First-principles data

HgBiSb (P3m1) by DFT-r2SCAN → shear modulus 12 GPa, modulus of elasticity in tension 29 GPa
BaV6O11 (Cmcm) by r2SCAN+U → shear modulus 82 GPa, modulus of elasticity in tension 215 GPa